GaAl$_3$N$_4$ [Pm] by GGA-PBEsol -> hole mass (harmonic mean over directions) 0.717 m_e
Al$_4$As$_3$Sb [Cm], +4.5% biaxial strain parallel to (010) by GGA-PBEsol (remark: doubtful: the gap is so narrow that the bands may be inverted) -> hole mass (harmonic mean over directions) 0.146 m_e
trigonal K$_2$GeF$_6$, +1.5% strain along [0001], no Poisson relaxation by r2SCAN meta-GGA (remark: doubtful) -> hole mass (harmonic mean over directions) 6.699 m_e
CdMg$_4$S$_4$Te [R3m] by GGA-PBE -> hole mass (harmonic mean over directions) 0.462 m_e
CdZn3SSe3 [R3m], +2% uniaxial strain along [1-100] by r2SCAN meta-GGA -> hole mass (harmonic mean over directions) 0.324 m_e, energy relative to the unstrained cell 1.964 meV/atom, uniaxial stress, positive in tension 1.428 GPa
InGaAl2O6 [Cm], +2.25% shear strain between [001] and [010] by GGA-PBEsol (remark: doubtful) -> hole mass (harmonic mean over directions) 3.901 m_e
LaScBr4Cl2 [Pm], +1.5% uniaxial strain along [001] by GGA-PBEsol (remark: doubtful: it relaxed to a cell whose proportions differ from the given one's by over 8%) -> hole mass (harmonic mean over directions) 1.738 m_e, energy relative to the unstrained cell 0.177 meV/atom, uniaxial stress, positive in tension 0.124 GPa
Hf$_3$S$_4$Se$_2$, nanosheet, +0.5% in-plane uniaxial strain perpendicular to the shortest lattice vector by GGA-PBE -> hole mass (harmonic mean over directions) 0.221 m_e, energy relative to the unstrained cell 0.191 meV/atom, uniaxial stress, positive in tension 0.366 N/m